Simulation summary

orthorhombic Pt$_5$GeSi$_3$ (Amm2, no. 38) by HSE06 → density of states within about 0.2 eV of the Fermi level 0.280 states/eV per atom
tetragonal TiVGe (P4/nmm, no. 129), sheared by +3.6% between the [001] and [110] axes by r2SCAN → density of states within about 0.2 eV of the Fermi level 0.534 states/eV per atom, Drude plasma energy (mean over directions) 3.796 eV, resistivity times mean free path, ρλ (mean over directions) 13.80 10⁻¹⁶ Ω m², energy relative to the unstrained cell 5.652 meV/atom, shear stress 3.361 GPa
tetragonal AgSn$_2$ (I4/mcm, no. 140) by WC → density of states within about 0.2 eV of the Fermi level 0.389 states/eV per atom
monoclinic TiSn$_2$Se$_6$ (C2/m, no. 12), -2% biaxial strain parallel to (001) by rVV10 → density of states within about 0.2 eV of the Fermi level 0.374 states/eV per atom, energy relative to the unstrained cell 5.106 meV/atom, mean in-plane stress, positive in tension -1.575 GPa
L21 TiCo$_2$Ga, +4.5% equibiaxial strain in (001), other strain components zero by r2SCAN (remark: doubtful) → density of states within about 0.2 eV of the Fermi level 0.454 states/eV per atom, mean Fermi velocity 3.540 10⁵ m/s, spin polarisation near the Fermi level 37.25 %, largest spin moment on one atom 0.960 μB, energy relative to the unstrained cell 58.18 meV/atom, mean in-plane stress, positive in tension 15.15 GPa
BaN2 (I4/mmm), on the lattice of SrN2 by r2SCAN → density of states within about 0.2 eV of the Fermi level 0.479 states/eV per atom
tetragonal BSi$_2$Sb (I$\bar{4}$2d, no. 122) by r2SCAN → density of states within about 0.2 eV of the Fermi level 0.043 states/eV per atom
CrGe4 (Im-3m) by GAM → density of states within about 0.2 eV of the Fermi level 0.640 states/eV per atom, spin polarisation near the Fermi level 34.12 %, largest spin moment on one atom 2.292 μB
tetragonal Hf$_4$C$_3$N (P4/mmm, no. 123) by PBEsol → density of states within about 0.2 eV of the Fermi level 0.185 states/eV per atom, shear modulus (Hill average) 201.2 GPa, Young's modulus (Hill average) 479.0 GPa, elastic constant C11 516.6 GPa, elastic constant C12 148.8 GPa, elastic constant C13 110.1 GPa
SrZrPd2 (P4/mmm), -1.5% biaxial strain in the (001) plane by PBEsol → density of states within about 0.2 eV of the Fermi level 0.668 states/eV per atom, mean Fermi velocity 4.072 10⁵ m/s, energy relative to the unstrained cell 4.345 meV/atom, mean in-plane stress, positive in tension -2.161 GPa
Hf4PtPd (P4/mmm), -1.2% uniaxial strain along [001] by LDA → density of states within about 0.2 eV of the Fermi level 0.545 states/eV per atom
tetragonal TiAlC$_2$ (P4/mmm, no. 123) by PBEsol → density of states within about 0.2 eV of the Fermi level 0.518 states/eV per atom, mean Fermi velocity 4.342 10⁵ m/s, shear modulus (Hill average) 110.4 GPa, Young's modulus (Hill average) 284.8 GPa, elastic constant C11 392.4 GPa, elastic constant C12 173.9 GPa
orthorhombic Y$_2$Pt$_2$Sn (Immm, no. 71) by HSE06 → density of states within about 0.2 eV of the Fermi level 0.421 states/eV per atom
monoclinic ZnSbAs$_2$ (Cm, no. 8) by PBEsol+SOC → density of states within about 0.2 eV of the Fermi level 0.373 states/eV per atom
hexagonal HfZnNiAl (P6$_3$mc, no. 186) by r2SCAN+SOC → density of states within about 0.2 eV of the Fermi level 0.330 states/eV per atom
trigonal HfMoS$_3$Te (P3m1, no. 156) by PBEsol → density of states within about 0.2 eV of the Fermi level 0.309 states/eV per atom
cubic ScCo$_2$In (Fm$\bar{3}$m, no. 225) by OFR2 → density of states within about 0.2 eV of the Fermi level 0.382 states/eV per atom, mean Fermi velocity 2.773 10⁵ m/s
ZrGa2Al3 (P-4m2) by LDA (VWN) → density of states within about 0.2 eV of the Fermi level 0.395 states/eV per atom
orthorhombic Ti$_3$MoSi$_2$ (Fmm2, no. 42) by LDA → density of states within about 0.2 eV of the Fermi level 0.734 states/eV per atom
Rh2Ga2Ge (P-3m1), on the lattice of Co2Ga2Ge by PBEsol → density of states within about 0.2 eV of the Fermi level 0.360 states/eV per atom
orthorhombic HfNb$_2$Si$_6$ (C222, no. 21) by PBEsol → density of states within about 0.2 eV of the Fermi level 0.228 states/eV per atom, shear modulus (Hill average) 137.7 GPa, Young's modulus (Hill average) 326.7 GPa, Poisson's ratio (Hill average) 0.186, longitudinal speed of sound in a polycrystal 7.334 km/s, transverse speed of sound in a polycrystal 4.553 km/s
orthorhombic Sc$_3$TiN$_4$ (Cmmm, no. 65) by WC → density of states within about 0.2 eV of the Fermi level 0.181 states/eV per atom
NiAgPb4 (P4/mmm) by AM05 → density of states within about 0.2 eV of the Fermi level 0.546 states/eV per atom
tetragonal Y$_3$Co$_2$Ga (P4/mmm, no. 123) by LDA → density of states within about 0.2 eV of the Fermi level 0.678 states/eV per atom, spin polarisation near the Fermi level 2.17 %, largest spin moment on one atom 0.554 μB